First-principles data

Task: estimate the r2SCAN result for a neutral missing Pd atom (v_Pd) (13-fold site) in Pd₄Sn (space group Fdd2) (30-atom host supercell).
Answer: mean radial shift ⟨Δr⟩ of the defect's first neighbours (negative if inward) -0.052 Å and maximum atomic displacement in the host lattice 0.243 Å

Q: What does r²SCAN+rVV10 give for NiTaTe₂ (space group Pmna)?
A: The a is 7.893 Å, the lattice parameter b is 7.369 Å and the cell parameter along the c axis is 6.236 Å.

Task: estimate the r2SCAN result for PbSn₂Te₃ (space group Immm).
Answer: calculated bandgap 0.37 eV

Q: What does r2SCAN give for Mg8La (space group I4/mmm)?
A: The atomic volume is 24.9 Å^3/atom.